## vitreous HfO$_{2}$, reaction Hf-O + H2S → Hf-SH + H-O of one molecule with one Hf-O bond, for cleavage of one 2.12 Å bond selected for a low transition-state energy, where the attacked Hf has 7 O neighbors and the departing O has 3 Hf neighbors, with angles of 103° and 141° to the bond at that O
r2SCAN on r2SCAN+rVV10 geometries results
remark: barely checked against measurements; a learned potential made the glass; other bonds change too; probably about 0.2 eV too low, to judge by coupled cluster on molecules; the search is unsure in glasses with a metal; the attacked bond doesn't fully break; a higher saddle may lie on the way
transition-state energy relative to the gas-phase molecule and pristine glass: 1.69 eV
ΔE‡ relative to the molecule's lowest minimum beside the bond: 0.87 eV

## Ru(0001), with a full layer of H in fcc hollows, recoil ejection of RuH from the surface, 8.631 eV outward recoil normal to the surface applied to all of RuH including shared ligands, one trajectory, 9 Ru-Ru, 2 Ru-H, 2 H-Ru bonds to the surface, Ru 1.04 Å below the highest atom, A = 1.01 nm², T = 0 K, fragment tracked as kicked atoms plus retained ligands, lost pieces excluded
r2SCAN molecular dynamics results
retarding force on the leaving fragment at 13.99 fs: 3.07 eV/Å
retarding force on the leaving fragment at 27.19 fs: 2.32 eV/Å
retarding force on the leaving fragment at 42.59 fs: 2.32 eV/Å
retarding force on the leaving fragment at 59.77 fs: 2.62 eV/Å
retarding force on the leaving fragment at 79.57 fs: 3.00 eV/Å
retarding force on the leaving fragment at 105.97 fs: 2.00 eV/Å

## 4H-SiC (space group P6$_{3}$mc), Ir interstitial defect, 4H polytype, charge +3, atom: C with 4 Si at 1.92 to 2.02 Å and 1 Ir at 2.21 Å, 2.2 Å from the defect
r2SCAN ΔSCF results
remark: such values missed their lab check
C 1s core-level shift relative to the same site in the perfect crystal: 2.19 eV
C 1s core-level shift with respect to the site-averaged pristine bulk value: 2.21 eV
initial-state term of ΔE$_{B}$(C 1s) (defective minus perfect crystal, same site): 2.48 eV
ΔE$_{B}$(C 1s) due to final-state effects (vs. the same site in the pristine host): -0.29 eV

## aqueous cleavage of the Sn-O bond of Sn(OH)3-OZn(OH)(H2O)2 (a cluster model of an oxide of In, Ga, Zn or Sn, such as IGZO or ITO) by HF with H3O⁺, 3 more waters included explicitly, 1 mol dm⁻³ etchant with its components already associated, metal first takes up the new ligand
LC-ωPBE-D3(BJ)/SMD//B3LYP-D4 results
remark: this method missed its lab check; includes the metal's uptake of water; the metal may hold too few waters; forms with a further bridge, which can be much lower, were left out
relative Gibbs energy of the post-reaction complex (25 °C, separated reactants as zero): -169.1 kJ/mol

## gaseous CoCp(C2H4)2, name: (cyclopentadienyl)bis(ethylene)cobalt
binary-encounter-Bethe (BEB) theory on G0W0 levels//ωB97X-D3(BJ) results
remark: not checked against measurements
peak electron-impact total ionization cross section (TICS): 28.5 Å²
electron impact energy at maximum σ$_{ion}$: 78 eV

## H-covered Ge(110), reaction GaCl3(g) + H* → GaCl2* + HCl(g) (exchange with a surface group; the two bonds swap partners) at a surface Ge atom, 1.36 nm² slab cell
rev-vdW-DF2//r2SCAN+rVV10 results
remark: not checked against measurements
ΔE‡ (from the adsorbed state): 1.30 eV
apparent activation energy (TS relative to the separated reactants): 0.65 eV
backward barrier from the adsorbed products: 0.88 eV
energetic span δE, max(E$_{j}$ − E$_{i}$) with state j after state i, desorption included: 1.30 eV

## amorphous In-Ga oxide (In:Ga = 3:1), In atom (bonded to 5 O at 2.12 to 2.20 Å), defect-free, quenched sample 5
HSE06 on r2SCAN geometries results
remark: such values missed their lab check, which had only other elements; a learned potential made the glass
indium-115 quadrupolar coupling C_Q: 263 MHz

## bare W(110), surface W atom (bonded to 10 W, and to 3 C of the adsorbate; 0.1 Å above the adsorbate-free surface's top heavy atom) beside intact adsorbed benzaldehyde, coverage 0.88 per nm²
r2SCAN+rVV10 results
smallest bond length d(W–W): 2.73 angstrom
maximum W–W bond length: 3.20 angstrom
length of the shortest tungsten–carbon bond to the adsorbate: 2.20 angstrom
longest surface–adsorbate W–C bond: 2.58 angstrom

## Si$_{0.5}$Ge$_{0.5}$(100) with OH at each dimer's Si site and H at its Ge site, arranged on alternate sides of the dimer row, band of the umbrella of CH3 bonded to N (6 modes per cell) at the reacting site after the step O-H* + Hf(NMe2)4 → O-Hf(NMe2)3* + HNMe2, lateral cell size 1.2 nm²
GGA-PBEsol results
remark: one random arrangement of the alloy; the product may have lower forms
intensity-weighted centroid of the harmonic frequencies: 1387 cm-1

## a-In–Ga–Zn–O with cation ratio In:Ga:Zn = 4:1:1, In atom (neighbours O at 2.11, 2.21, 2.22 and 2.23 Å; H at 1.80 Å; nearest metal In at 3.29 Å; 1.8 Å from the defect) at interstitial H (charge -1; as H on metal; nearest metals In at 1.8 Å, In at 3.1 Å, In at 3.4 Å, In at 3.5 Å and In at 3.5 Å)
HSE06 on r2SCAN geometries results
remark: such values missed their lab check, which had only other elements; a learned potential made the glass; usually not the lowest form at this charge
indium-115 quadrupolar coupling C_Q: -176 MHz
asymmetry parameter of the nuclear quadrupole interaction: 0.13

## SiHCl$_{2}$* → SiHCl* + Cl* on Rh(100)
harmonic transition-state theory on r2SCAN+rVV10//rev-vdW-DF2 results
remark: the same calculation in rev-vdW-DF2 missed its lab check on barriers; further bonds break past the saddle
log10(k$_{f}$/s⁻¹) at 200 °C: 12.3
log10(k$_{f}$/s⁻¹) at 300 °C: 12.3
log10(k$_{f}$/s⁻¹) at 400 °C: 12.3
log10(k$_{rev}$/s⁻¹) at 300 °C, per site at unit coverages: 3.6

## substrate-free ZrO$_{2}$ film with a thickness of 6 cation layers, cut parallel to the (001) plane of the polar Pca21 crystal, polar along c, 1×2 in-plane supercell, 2 ion pairs adsorbed (OH⁻ on the positive side, H⁺ on the negative side), 2 substitutional gallium on zirconium sites and 1 oxygen vacancy per 53 Å² supercell, dopants in the cation plane nearest the positive polar surface
LDA on r2SCAN+rVV10 geometries results
remark: the same calculation in r2SCAN+rVV10 missed its lab check; includes a lasting rearrangement of the host; the doped film is only metastable with the dopants in the middle; includes a rearrangement of a face with the dopants in the middle
Ga segregation energy relative to the film centre, negative when favourable: -0.696 eV per Ga